Q: What does transition-state theory on r2SCAN+rVV10 give for the ligand transfer F* + SOCl2 → Cl* + SOFCl, which hands Cl to a top Si atom (originally bonded to 3 N and 1 F) on β-Si3N4(0001) facet functionalized with F at 6.0/nm² and NH at 6.0/nm² (1.50 nm² cell) (remark: this method missed its lab check on barriers; a lower path may exist)?
A: The log10 of the rate per vacant site in s⁻¹ for barrier crossing from the gas phase, 1 Torr and 150 °C is -27.5, the log10 of the rate per vacant site in s⁻¹ for barrier crossing from the gas phase, 1 Torr and 250 °C is -22.1, the log10 of the rate per vacant site in s⁻¹ for barrier crossing from the gas phase, 1 Torr and 350 °C is -18.4, the log10 of the rate constant (s⁻¹) from the adsorbed state at 150 °C is -20.8, the log10 of the rate constant (s⁻¹) from the adsorbed state at 250 °C is -14.6 and the log10 of the rate constant (s⁻¹) from the adsorbed state at 350 °C is -10.3.

Task: estimate the transition-state theory on ωB97M-V//r2SCAN+rVV10 result for the reaction GeH4(g) + H* → GeH3* + H2(g) (exchange with a surface group; the molecule's Ge atom gives one of its own H atoms to the leaving group, and takes the surface's) at a surface N atom on H-terminated GaN(000-1) (H on three top atoms in four, 1.05 nm² cell) (remark: not checked against measurements; a lower path may exist).
Answer: log₁₀ of the rate of crossing the barrier from the gas, per free site, in s⁻¹, at p = 1 Torr and T = 700 °C -6.8, log₁₀ of the rate of crossing the barrier from the gas, per free site, in s⁻¹, at p = 1 Torr and T = 900 °C -4.3, log₁₀ of the rate of crossing the barrier from the gas, per free site, in s⁻¹, at p = 1 Torr and T = 1100 °C -2.4, decadic logarithm of the kinetic constant in 1/s for an intermediate crossing the barrier at 700 °C -2.4, decadic logarithm of the kinetic constant in 1/s for an intermediate crossing the barrier at 900 °C 0.5 and decadic logarithm of the kinetic constant in 1/s for an intermediate crossing the barrier at 1100 °C 2.6

Task: estimate the transition-state theory on r2SCAN+rVV10 result for the etch step (*O)SiF3 + H2O(g) → *OH + SiF3(OH)(g) (H2O breaking the last Si-O back bond; once the site has reacted with 2 HF) on amorphous SiO2 surface with 1.4 free OH/nm² (at the Si that starts bonded to F at 1.56, F at 1.57, F at 1.58 and O at 1.59 Å, whose 1.59 Å bond breaks, 1.45 nm² cell) (remark: this method missed its lab check on barriers; a higher saddle may lie on the way; one patch of a glass that a learned potential made; one site of one small amorphous model; the surface is metastable, as it has a lower form).
Answer: base-10 logarithm of the reaction rate in s⁻¹ per unoccupied site, starting from the gaseous reactant at 1 Torr and 25 °C -4.2, base-10 logarithm of the reaction rate in s⁻¹ per unoccupied site, starting from the gaseous reactant at 1 Torr and 250 °C -1.8, base-10 logarithm of the reaction rate in s⁻¹ per unoccupied site, starting from the gaseous reactant at 1 Torr and 600 °C -0.4, log10 of the rate constant in s⁻¹ for reaction from the adsorbed state at 25 °C -2.0, log10 of the rate constant in s⁻¹ for reaction from the adsorbed state at 250 °C 4.3 and log10 of the rate constant in s⁻¹ for reaction from the adsorbed state at 600 °C 7.7

Q: What does transition-state theory on r2SCAN+rVV10 give for the reaction Si3H8(g) → Si3H7* + H* (dissociative adsorption) at the two atoms of one dimer (bare Ge and bare Ge) on clean Ge(001)-2×1 (2.56 nm² cell) (remark: this method missed its lab check on barriers)?
A: The log₁₀ of the rate of crossing the barrier from the gas, per free site, in s⁻¹, at p = 1 Torr and T = 300 °C is 2.1, the log₁₀ of the rate of crossing the barrier from the gas, per free site, in s⁻¹, at p = 1 Torr and T = 400 °C is 1.8, the log₁₀ of the rate of crossing the barrier from the gas, per free site, in s⁻¹, at p = 1 Torr and T = 500 °C is 1.5, the log10 of the rate constant in s⁻¹ from the adsorbed state at 300 °C is 8.2, the log10 of the rate constant in s⁻¹ from the adsorbed state at 400 °C is 8.8 and the log10 of the rate constant in s⁻¹ from the adsorbed state at 500 °C is 9.3.

Task: estimate the transition-state theory on rev-vdW-DF2//r2SCAN+rVV10 result for the reaction O-SnMe3* + H2O → O-SnMe2(OH)* + CH4 (co-reactant's ligand exchange; following O-H* + SnMe4 → O-SnMe3* + CH4; the grafted Sn is bonded to one O of the surface) on hydroxylated bixbyite In2O3(111), with 3.4 bridging OH per nm² (1.78 nm² cell) (remark: r2SCAN+rVV10 missed its lab check on barriers; a higher saddle may lie on the way; the barrier may be largely the molecule's release from another site).
Answer: log₁₀ of the rate of crossing the barrier from the gas, per free site, in s⁻¹, at p = 1 Torr and T = 200 °C -7.6, log₁₀ of the rate of crossing the barrier from the gas, per free site, in s⁻¹, at p = 1 Torr and T = 300 °C -6.1, log₁₀ of the rate of crossing the barrier from the gas, per free site, in s⁻¹, at p = 1 Torr and T = 400 °C -5.1, log10 of the rate constant in s⁻¹ from the adsorbed state at 100 °C -9.9, log10 of the rate constant in s⁻¹ from the adsorbed state at 200 °C -5.3 and log10 of the rate constant in s⁻¹ from the adsorbed state at 300 °C -2.2

Task: estimate the transition-state theory on ωB97M-V//r2SCAN+rVV10 result for the reaction O-AlEt2* + H2O2 → O-AlEt(OEt)* + H2O (oxidant's insertion; following O-H* + AlEt3 → O-AlEt2* + C2H6; the grafted Al is bonded to one O and one OH of the surface) on α-phase Al2O3(0001) surface after hydroxylation, with an areal density of bridging OH of 15.3 nm⁻² (1.37 nm² cell) (remark: not checked against measurements).
Answer: log₁₀ of the rate of crossing the barrier from the gas, per free site, in s⁻¹, at p = 1 Torr and T = 100 °C 0.9, log₁₀ of the rate of crossing the barrier from the gas, per free site, in s⁻¹, at p = 1 Torr and T = 200 °C 0.9, log₁₀ of the rate of crossing the barrier from the gas, per free site, in s⁻¹, at p = 1 Torr and T = 300 °C 1.0, log₁₀ of the rate of crossing the barrier from the gas, per free site, in s⁻¹, at p = 1 Torr and T = 400 °C 1.0, log10 of the rate constant in s⁻¹ from the adsorbed state at 100 °C 2.3 and log10 of the rate constant in s⁻¹ from the adsorbed state at 200 °C 4.4

Q: What does transition-state theory on RPBE//r2SCAN+rVV10 give for the reaction H2S(g) → SH* + H* (dissociative adsorption; SH goes to the Ga atom and H to the As atom) at two top atoms that face each other across a trough (bare Ga and bare As) on clean GaAs (110) (1.35 nm² cell) (remark: r2SCAN+rVV10 missed its lab check on barriers)?
A: The log₁₀ of the rate of crossing the barrier from the gas, per free site, in s⁻¹, at p = 1 Torr and T = 400 °C is 1.3, the log₁₀ of the rate of crossing the barrier from the gas, per free site, in s⁻¹, at p = 1 Torr and T = 550 °C is 1.4 and the log₁₀ of the rate of crossing the barrier from the gas, per free site, in s⁻¹, at p = 1 Torr and T = 700 °C is 1.5.

Q: What does transition-state theory on r2SCAN+rVV10 give for the reaction C2H4(g) → C2H4* (addition to dangling bonds; one C atom bonds to each site) at two top atoms that face each other across a trough (bare C and bare C) on (110) surface of diamond covered with hydrogen except at the reaction site (1.07 nm² cell) (remark: this method missed its lab check on barriers)?
A: The log₁₀ of the rate of crossing the barrier from the gas, per free site, in s⁻¹, at p = 1 Torr and T = 700 °C is 0.9, the log₁₀ of the rate of crossing the barrier from the gas, per free site, in s⁻¹, at p = 1 Torr and T = 900 °C is 1.2 and the log₁₀ of the rate of crossing the barrier from the gas, per free site, in s⁻¹, at p = 1 Torr and T = 1100 °C is 1.5.

Task: estimate the transition-state theory on r2SCAN+rVV10 result for the reaction SiH2(g) + CH3* → CH2(SiH3)* (insertion in a surface bond) at a surface Si atom on otherwise H-covered 3C-SiC(001)-2×1 (a neighbouring Si bears H, 1.52 nm² cell) (remark: not checked against measurements; a structure isn't fully relaxed).
Answer: log₁₀ of the rate of crossing the barrier from the gas, per free site, in s⁻¹, at p = 1 Torr and T = 1100 °C 1.7, log₁₀ of the rate of crossing the barrier from the gas, per free site, in s⁻¹, at p = 1 Torr and T = 1350 °C 2.0 and log₁₀ of the rate of crossing the barrier from the gas, per free site, in s⁻¹, at p = 1 Torr and T = 1600 °C 2.2

Task: estimate the transition-state theory on HSE06-D3(BJ)//r2SCAN+rVV10 result for the reaction SiCl4(g) → SiCl3* + Cl* (dissociative adsorption) at neighbouring atoms of two dimers in one row (bare Si and bare Si) on otherwise hydrogen-terminated Si(001) 2x1 surface (2.36 nm² cell) (remark: r2SCAN+rVV10 missed its lab check on barriers).
Answer: log₁₀ of the rate of crossing the barrier from the gas, per free site, in s⁻¹, at p = 1 Torr and T = 400 °C 2.0, log₁₀ of the rate of crossing the barrier from the gas, per free site, in s⁻¹, at p = 1 Torr and T = 600 °C 2.1, log₁₀ of the rate of crossing the barrier from the gas, per free site, in s⁻¹, at p = 1 Torr and T = 800 °C 2.2, log₁₀ of the rate of crossing the barrier from the gas, per free site, in s⁻¹, at p = 1 Torr and T = 1000 °C 2.3, log10 of the rate constant in s⁻¹ from the adsorbed state at 400 °C 8.9 and log10 of the rate constant in s⁻¹ from the adsorbed state at 600 °C 9.7

Q: What does transition-state theory on r2SCAN+rVV10 give for the reaction TiCl4 → TiCl3* + Cl* (dissociative adsorption) on clean Au(111) (1.16 nm² cell) (remark: this method missed its lab check on barriers)?
A: The log₁₀ of the rate of crossing the barrier from the gas, per free site, in s⁻¹, at p = 1 Torr and T = 100 °C is 2.6, the log₁₀ of the rate of crossing the barrier from the gas, per free site, in s⁻¹, at p = 1 Torr and T = 200 °C is 2.4, the log₁₀ of the rate of crossing the barrier from the gas, per free site, in s⁻¹, at p = 1 Torr and T = 300 °C is 2.2, the log₁₀ of the rate of crossing the barrier from the gas, per free site, in s⁻¹, at p = 1 Torr and T = 400 °C is 2.2, the log10 of the rate constant in s⁻¹ from the adsorbed state at 100 °C is 5.1 and the log10 of the rate constant in s⁻¹ from the adsorbed state at 200 °C is 6.6.

Task: estimate the transition-state theory on HSE06-D3(BJ)//r2SCAN+rVV10 result for the ligand transfer F* + GeCl4 → Cl* + GeFCl3, which hands Cl to a top Hf atom (originally bonded to 5 F and 1 O) on am-HfO2 with 6.7 F per nm² of surface (1.19 nm² cell) (remark: r2SCAN+rVV10 missed its lab check on barriers; one patch of a glass that a learned potential made; the barrier may be largely the molecule's release from another site; the products lie above the transition state; the surface is metastable, as it has a lower form).
Answer: log10 of the rate per vacant site in s⁻¹ for barrier crossing from the gas phase, 1 Torr and 150 °C -2.5, log10 of the rate per vacant site in s⁻¹ for barrier crossing from the gas phase, 1 Torr and 250 °C -2.0, log10 of the rate per vacant site in s⁻¹ for barrier crossing from the gas phase, 1 Torr and 350 °C -1.6, log10 of the rate constant (s⁻¹) from the adsorbed state at 150 °C -0.1, log10 of the rate constant (s⁻¹) from the adsorbed state at 250 °C 2.1 and log10 of the rate constant (s⁻¹) from the adsorbed state at 350 °C 3.7

Q: What does transition-state theory on r2SCAN+rVV10 give for the etch step PF3(g) → F (on 2 Mo) + PF2 (near the surface, with no covalent bond to it) (PF3 breaking its P-F bond) on S-deficient monolayer MoS2 lacking one in 16 of the top-layer S atoms (1.40 nm² cell) (remark: not checked against measurements)?
A: The base-10 logarithm of the reaction rate in s⁻¹ per unoccupied site, starting from the gaseous reactant at 1 Torr and 25 °C is -18.7, the base-10 logarithm of the reaction rate in s⁻¹ per unoccupied site, starting from the gaseous reactant at 1 Torr and 250 °C is -9.7, the base-10 logarithm of the reaction rate in s⁻¹ per unoccupied site, starting from the gaseous reactant at 1 Torr and 600 °C is -4.6, the log10 of the rate constant in s⁻¹ for reaction from the adsorbed state at 25 °C is -12.1, the log10 of the rate constant in s⁻¹ for reaction from the adsorbed state at 250 °C is -1.6 and the log10 of the rate constant in s⁻¹ for reaction from the adsorbed state at 600 °C is 3.9.

Q: What does transition-state theory on rev-vdW-DF2//r2SCAN+rVV10 give for the reaction NH3(g) + CH3* → NH2* + CH4(g) (exchange with a surface group; the molecule's H atom bonds to the surface group's C atom, and the rest of the molecule stays on the surface) at a surface Ga atom on otherwise clean GaN(10-10) containing one Sc in the nearest equivalent top site not bonded to the site (a neighbouring N bears H, 1.32 nm² cell) (remark: not checked against measurements; the barrier may be largely the molecule's release from another site)?
A: The log₁₀ of the rate of crossing the barrier from the gas, per free site, in s⁻¹, at p = 1 Torr and T = 700 °C is 0.4, the log₁₀ of the rate of crossing the barrier from the gas, per free site, in s⁻¹, at p = 1 Torr and T = 900 °C is 0.7, the log₁₀ of the rate of crossing the barrier from the gas, per free site, in s⁻¹, at p = 1 Torr and T = 1100 °C is 0.8, the log10 of the rate constant in s⁻¹ from the adsorbed state at 700 °C is 4.7, the log10 of the rate constant in s⁻¹ from the adsorbed state at 900 °C is 6.0 and the log10 of the rate constant in s⁻¹ from the adsorbed state at 1100 °C is 7.0.

Q: What does transition-state theory on HSE06-D3(BJ)//r2SCAN+rVV10 give for the reaction H2O(g) → OH* + H* (dissociative adsorption; OH goes to the In atom and H to the As atom) at two bonded surface atoms (bare In and bare As) on clean InAs (110) (1.57 nm² cell) (remark: r2SCAN+rVV10 missed its lab check on barriers)?
A: The log₁₀ of the rate of crossing the barrier from the gas, per free site, in s⁻¹, at p = 1 Torr and T = 400 °C is -3.2, the log₁₀ of the rate of crossing the barrier from the gas, per free site, in s⁻¹, at p = 1 Torr and T = 550 °C is -2.1, the log₁₀ of the rate of crossing the barrier from the gas, per free site, in s⁻¹, at p = 1 Torr and T = 700 °C is -1.2, the log10 of the rate constant in s⁻¹ from the adsorbed state at 400 °C is 1.4, the log10 of the rate constant in s⁻¹ from the adsorbed state at 550 °C is 3.5 and the log10 of the rate constant in s⁻¹ from the adsorbed state at 700 °C is 5.0.

Task: estimate the transition-state theory on r2SCAN+rVV10 result for the etch step *ZnF + HF(g) → *ZnF-F + H (on 1 O), where F is shared with Zn and Zn (HF splitting its H-F bond) on fluorinated ZnO(0001) (wurtzite) with a bridging-F coverage of 5.6 nm⁻² (at a site with one Zn that starts bonded to O at 1.93, O at 1.93, O at 1.94 and F at 2.07 Å, 1.08 nm² cell) (remark: not checked against measurements; a barrierless path may exist; the polar slab has an unscreened field).
Answer: base-10 logarithm of the reaction rate in s⁻¹ per unoccupied site, starting from the gaseous reactant at 1 Torr and 250 °C 1.7, base-10 logarithm of the reaction rate in s⁻¹ per unoccupied site, starting from the gaseous reactant at 1 Torr and 600 °C 2.1, log10 of the rate constant in s⁻¹ for reaction from the adsorbed state at 25 °C -6.0, log10 of the rate constant in s⁻¹ for reaction from the adsorbed state at 250 °C 2.2 and log10 of the rate constant in s⁻¹ for reaction from the adsorbed state at 600 °C 6.6

Task: estimate the transition-state theory on ωB97M-V//r2SCAN+rVV10 with a CCSD(T) cluster correction result for the reaction Si3H8(g) + H* → Si2H5* + SiH4(g) (exchange with a surface group; the molecule's Si atom gives one of its own H atoms to the leaving group, and takes the surface's) at a surface Sn atom next to Ge on H/Ge(001)-(2×1) (2.56 nm² cell) (remark: not checked against measurements; a lower path may exist).
Answer: log₁₀ of the rate of crossing the barrier from the gas, per free site, in s⁻¹, at p = 1 Torr and T = 300 °C -10.1, log₁₀ of the rate of crossing the barrier from the gas, per free site, in s⁻¹, at p = 1 Torr and T = 400 °C -8.4, log₁₀ of the rate of crossing the barrier from the gas, per free site, in s⁻¹, at p = 1 Torr and T = 500 °C -7.1, log10 of the rate constant in s⁻¹ from the adsorbed state at 300 °C -3.0, log10 of the rate constant in s⁻¹ from the adsorbed state at 400 °C -0.6 and log10 of the rate constant in s⁻¹ from the adsorbed state at 500 °C 1.2

Task: estimate the transition-state theory on rev-vdW-DF2//r2SCAN+rVV10 result for the etch step CH2F2(g) → CH2F (on 1 As) + F (on 1 Ga) (CH2F2 breaking its C-F bond) on bare In0.5Ga0.5As(110) slab (1.46 nm² cell) (remark: not checked against measurements; the alloy is an ordered stand-in).
Answer: base-10 logarithm of the reaction rate in s⁻¹ per unoccupied site, starting from the gaseous reactant at 1 Torr and 25 °C -7.5, base-10 logarithm of the reaction rate in s⁻¹ per unoccupied site, starting from the gaseous reactant at 1 Torr and 250 °C -3.6, base-10 logarithm of the reaction rate in s⁻¹ per unoccupied site, starting from the gaseous reactant at 1 Torr and 600 °C -1.3, log10 of the rate constant in s⁻¹ for reaction from the adsorbed state at 25 °C -1.7, log10 of the rate constant in s⁻¹ for reaction from the adsorbed state at 250 °C 3.8 and log10 of the rate constant in s⁻¹ for reaction from the adsorbed state at 600 °C 6.8

Q: What does transition-state theory on r2SCAN+rVV10 give for the reaction PH3(g) → PH2* + H* (dissociative adsorption; PH2 goes to the Ga atom and H to the Sb atom) at two bonded surface atoms (bare Ga and bare Sb) on clean GaAs (110) (1.35 nm² cell) (remark: this method missed its lab check on barriers)?
A: The log₁₀ of the rate of crossing the barrier from the gas, per free site, in s⁻¹, at p = 1 Torr and T = 400 °C is -2.2, the log₁₀ of the rate of crossing the barrier from the gas, per free site, in s⁻¹, at p = 1 Torr and T = 550 °C is -1.2, the log₁₀ of the rate of crossing the barrier from the gas, per free site, in s⁻¹, at p = 1 Torr and T = 700 °C is -0.5, the log10 of the rate constant in s⁻¹ from the adsorbed state at 400 °C is 2.4, the log10 of the rate constant in s⁻¹ from the adsorbed state at 550 °C is 4.3 and the log10 of the rate constant in s⁻¹ from the adsorbed state at 700 °C is 5.6.

Task: estimate the transition-state theory on rev-vdW-DF2//r2SCAN+rVV10 result for the reaction N-H* + MoO2Cl2 → N-MoO2Cl* + HCl (first ligand exchange) on θ-TaN(0001) terminated by a full layer of NH at the sites of the next N layer (0.89 nm² cell) (remark: r2SCAN+rVV10 missed its lab check on barriers; a higher saddle may lie on the way; a lower path may exist; its electronic state is in doubt).
Answer: log₁₀ of the rate of crossing the barrier from the gas, per free site, in s⁻¹, at p = 1 Torr and T = 100 °C -3.9, log₁₀ of the rate of crossing the barrier from the gas, per free site, in s⁻¹, at p = 1 Torr and T = 200 °C -3.0, log₁₀ of the rate of crossing the barrier from the gas, per free site, in s⁻¹, at p = 1 Torr and T = 300 °C -2.4 and log₁₀ of the rate of crossing the barrier from the gas, per free site, in s⁻¹, at p = 1 Torr and T = 400 °C -2.0

Q: What does transition-state theory on r2SCAN+rVV10 give for the ligand transfer F* + BCl3 → Cl* + BFCl2, which hands Cl to a top Al atom (originally bonded to 5 F) on amorphous-phase AlF3 (1.39 nm² cell) (remark: this method missed its lab check on barriers; one site of one small amorphous model; the barrier may be largely the molecule's release from another site)?
A: The log10 of the rate per vacant site in s⁻¹ for barrier crossing from the gas phase, 1 Torr and 150 °C is 2.0, the log10 of the rate per vacant site in s⁻¹ for barrier crossing from the gas phase, 1 Torr and 250 °C is 1.8, the log10 of the rate per vacant site in s⁻¹ for barrier crossing from the gas phase, 1 Torr and 350 °C is 1.7, the log10 of the rate constant (s⁻¹) from the adsorbed state at 150 °C is 5.2, the log10 of the rate constant (s⁻¹) from the adsorbed state at 250 °C is 6.5 and the log10 of the rate constant (s⁻¹) from the adsorbed state at 350 °C is 7.4.

Q: What does transition-state theory on rev-vdW-DF2//r2SCAN+rVV10 give for the etch step CF4(g) → CF3 (on 2 Zr) + F (on 1 Zr) (CF4 breaking its C-F bond) on clean (100) surface of ZrN (1.36 nm² cell) (remark: not checked against measurements; its electronic state is in doubt)?
A: The log10 of the rate per vacant site in s⁻¹ for barrier crossing from the gas phase, 1 Torr and 25 °C is -2.6, the log10 of the rate per vacant site in s⁻¹ for barrier crossing from the gas phase, 1 Torr and 250 °C is -0.1, the log10 of the rate per vacant site in s⁻¹ for barrier crossing from the gas phase, 1 Torr and 600 °C is 1.5, the log10 of the rate constant (s⁻¹) from the adsorbed state at 25 °C is 4.8 and the log10 of the rate constant (s⁻¹) from the adsorbed state at 250 °C is 8.4.